Calculations on In3GaTe4 in I422 with r2SCAN yield a unit-cell parameter a of 8.468 Å, a c of 7.186 Å, a crystallographic density D_x of 5.958 g/cc, a mean nearest-neighbour distance of 3.019 Å, a shortest Ga–X distance (X in the first shell) of 3.584 Å and a longest Ga–neighbour distance in the first coordination sphere of 3.593 Å. With PBEsol, we obtain for hcp Ti ((0001) in-plane biaxial strain of +1.6%) a unit-cell parameter a of 2.943 Å, a c of 4.521 Å, a crystallographic density D_x of 4.689 g/cc, a mean nearest-neighbour distance of 2.828 Å, a shortest Ti–X distance (X in the first shell) of 2.828 Å and a longest Ti–neighbour distance in the first coordination sphere of 2.943 Å. In the lab, unstrained Ti (P63/mmc) shows a = 2.95, c = 4.72 Å. In the lab, unstrained Ti (hex, P63/mmc) shows a density of 4.51 g/cm³.